First-principles data

Q: What does rev-vdW-DF2 give for the reaction cyclo[C(CH(CH3)2)CHCHC(CH2)CHCH]* + O* → cyclo[C(C(CH3)2)CHCHC(CH2)CHCH]* + OH* on Ru(0001) (remark: not checked against measurements)?
A: The surface reaction energy ΔE, each adsorbate in its own cell is 0.49 eV.

Q: What does RPBE//rev-vdW-DF2 give for the reaction MoO(acac)2(OH)* → MoO(acac)2* + OH* on Mo(110) (acac: acetylacetonate) (remark: this method puts whole depositions too far uphill)?
A: The surface reaction energy ΔE, each adsorbate in its own cell is -0.69 eV.

Task: estimate the optB88-vdW//r2SCAN+rVV10 result for the reaction [C4H12NSi]* + Ru(dmbd)(CO)3 → [C4H12NSi]Ru(dmbd)(CO)2* + CO (Ru(dmbd)(CO)3 = tricarbonyl(2,3-dimethylbutadiene)ruthenium) at a full inhibitor layer of bis(dimethylamino)dimethylsilane (bound by SiMe2(NMe2)2 + H* → SiC4H12N* + C2H7N; 2.1 per nm²), less one molecule per cell, on a-SiO₂ (4.1 OH/nm²) (1.45 nm² cell) (remark: not checked against measurements; one patch of a glass that a learned potential made; the reference layer relaxed to a lower form; the slab has a lower form).
Answer: reaction energy from the separated reactants to the adsorbed products 0.57 eV and ΔE, separated reactants → separated products 0.81 eV